DFT results

We ran r²SCAN0 on ScAsSSe₃ (space group P1) and found that its volume per atom is 26.9 Å³/atom.

When ordered Ti₀.₅Hf₀.₅C (space group R-3m) (at the lattice parameters of TiVC₂) is calculated with HSE06 hybrid DFT (remark: without LO-TO splitting), the highest phonon wavenumber at q = 0 (without LO–TO splitting) is 885 cm-1.

We ran DFT (PBEsol) on Mo₅Nb₂Ta (space group I4/mmm) and found that its room-temperature resistivity is 4.4 μΩ-cm.

We ran DFT (PBEsol) on Ga2AlP2As (space group Imm2) and found that its directionally averaged hole effective mass (harmonic mean) is 0.241 mₑ, its VRH shear modulus G is 47.56 GPa, its Young's modulus (Voigt–Reuss–Hill average) is 119.2 GPa, its Voigt-Reuss-Hill Poisson ratio ν_VRH is 0.253 and its hardness (Vickers, empirical estimate) is 7.181 GPa.